orthorhombic Au3Al2 (Pnma, No. 62), (100) surface, slab thickness = 11.9 Å / HSE06 hybrid DFT (remark: doubtful) / work function 4.4 eV
rhombohedral MgAg3In3 (R-3, No. 148), (0001) surface, slab thickness = 11.1 Å / r2SCAN+SOC / work function 4.2 eV
CrIrNi, slab model of the (010) surface, film thickness ~8 Å, plane indexed on the ordered lattice, W replacing the outermost Cr atoms / HSE06 hybrid DFT / work function 5.4 eV
monoclinic Ti2TaMo6 (C2/m, No. 12), (001) surface, slab thickness = 8.2 Å / vdW-DF2 / work function 4.1 eV
tetragonal Sr4Mg3Al (P4/mmm, No. 123), (110) surface, slab thickness = 11.4 Å / HSE06 hybrid DFT / work function 2.7 eV
tetragonal MgSc3Pd2 (P4/mmm, No. 123), (110) surface, slab thickness = 7.1 Å / r2SCAN+D3(BJ)-ATM / work function 3.7 eV
orthorhombic CoAl2TeO8 (Cmmm, No. 65), (010) surface, slab thickness = 9.5 Å / DFT (PBEsol) / work function 7.0 eV
hexagonal VNbCSn (P-6m2, No. 187), (11-20) surface, slab thickness = 7.9 Å / HSE12 / work function 3.9 eV
hexagonal Au2SnBi (P-6m2, No. 187), (11-20) surface, slab thickness = 6.7 Å / r2SCAN+SOC / work function 4.5 eV
hexagonal Pd5Zn (P-62m, No. 189), (10-10) surface, slab thickness = 8.2 Å / HSE06 hybrid DFT / work function 4.6 eV
tetragonal Zr3Al2 (P42/mnm, No. 136), (100) surface, slab thickness = 15.2 Å / vdW-DF2 / work function 3.9 eV
In3BiSe (P21/m), (100) surface, 19.5 Å film / DFT (PBEsol) / work function 4.5 eV